With mBEEF, we obtain for a neutral vacant Ti site (6-fold site) in Nb3Si4Ti3 in Amm2, No. 38 (30-atom cell) an electronic DOS in a window of about ±0.4 eV centered on the Fermi energy of 0.523 states/eV per atom.
With GGA-PBEsol, we obtain for a neutral vacant Al site in Al3CoMg2 in P63/mmc, No. 194 (36-atom cell) an electronic DOS in a window of about ±0.4 eV centered on the Fermi energy of 0.510 states/eV per atom.
Calculations on CaInRh2 in R-3m, No. 166 with r2SCAN meta-GGA yield an electronic DOS in a window of about ±0.4 eV centered on the Fermi energy of 0.756 states/eV per atom.
Calculations on a substitutional Cd impurity at the Ag site in AgMg4SrZn2 in R-3m, No. 166 (14.3% Cd) with HSE06 hybrid DFT yield an electronic DOS in a window of about ±0.4 eV centered on the Fermi energy of 0.383 states/eV per atom.
With rVV10, we obtain for N substituting for Te in V2Te in P4/nmm (1 in 8) an electronic DOS in a window of about ±0.4 eV centered on the Fermi energy of 0.852 states/eV per atom.
Calculations on Ta3W2 in I4/mmm, No. 139 with r2SCAN meta-GGA yield an electronic DOS in a window of about ±0.4 eV centered on the Fermi energy of 0.892 states/eV per atom.
Calculations on a substitutional Ta impurity at the Nb site (site 2 of 5) in InMoNb14 in P4/mmm, No. 123 (1 in 28) with r2SCAN-L yield an electronic DOS in a window of about ±0.4 eV centered on the Fermi energy of 1.101 states/eV per atom.
Calculations on Zr substituting for In in Bi2Te3-type In2Te3 in R-3m (1 in 14) with r2SCAN+D3(BJ) yield an electronic DOS in a window of about ±0.4 eV centered on the Fermi energy of 0.241 states/eV per atom.
Calculations on a substitutional Se impurity at the P site in N2PSbTi4 in P-6m2, No. 187 (1 in 4) with HISS yield an electronic DOS in a window of about ±0.4 eV centered on the Fermi energy of 0.369 states/eV per atom.
With rev-vdW-DF2, we obtain for a substitutional Ni impurity at the Au site in Au3In3Pd2 in P31m, No. 157 (1 in 9) an electronic DOS in a window of about ±0.4 eV centered on the Fermi energy of 0.296 states/eV per atom.
With r2SCAN meta-GGA, we obtain for ordered CuNiZn2Si0.5Ge0.5 in P2/m, No. 10 an electronic DOS in a window of about ±0.4 eV centered on the Fermi energy of 0.258 states/eV per atom and an enthalpy of mixing ΔH_mix from the P2/m end members CuNiZn2Ge and CuNiZn2Si of -1.214 meV/atom.
Calculations on a substitutional Ge impurity at the Al site in AlCu2Hf in P63/mmc, No. 194 (1 in 8) with optB88-vdW yield an electronic DOS in a window of about ±0.4 eV centered on the Fermi energy of 0.351 states/eV per atom.
With LAK, we obtain for Al5Cu7Zr in C2, No. 5 an electronic DOS in a window of about ±0.4 eV centered on the Fermi energy of 0.267 states/eV per atom.
Calculations on Al3N4Ti in I4/mmm, No. 139 with DFT-LDA yield an electronic DOS in a window of about ±0.4 eV centered on the Fermi energy of 0.270 states/eV per atom.
With WC, we obtain for Ti3AsSe3 in P63/m an electronic DOS in a window of about ±0.4 eV centered on the Fermi energy of 0.692 states/eV per atom.
Calculations on a substitutional Zr impurity at the W site (site 1 of 3) in ordered Ta0.5Nb0.5W2Mo in P-4m2, No. 115 (6.25% Zr) with v2-sregTM yield an electronic DOS in a window of about ±0.4 eV centered on the Fermi energy of 0.500 states/eV per atom.